First-principles data

| crystal | symmetry | case | functional | remark | result |
|---|---|---|---|---|---|
| SnPtS3Se | Cm | - | MACE-MPA-0+D3(BJ) (machine-learned potential) | - | K$_0$ 52 GPa |
| BiZn<sub>4</sub>CsAs<sub>2</sub> | P4/mmm, no. 123 | -1% strain applied along the [001] axis | HSE06 | - | mean atomic volume 25.7 Å³ per atom |
| NaIn$_3$P$_2$Te$_2$ | P-4m2, No. 115 | - | PBEsol | doubtful: the cell is unstable against strain in DFT | elastic stiffness constant C$_{11}$ 72.67 GPa; elastic stiffness constant C$_{12}$ 14.51 GPa; elastic stiffness constant C$_{13}$ 28.74 GPa; elastic stiffness constant C$_{33}$ 57.25 GPa; elastic stiffness constant C$_{44}$ -6.49 GPa |
| RuGe$_2$ | C2/m, No. 12 | +1% uniaxial strain along [100] | PBEsol | - | mean atomic volume 15.4 Å³ per atom |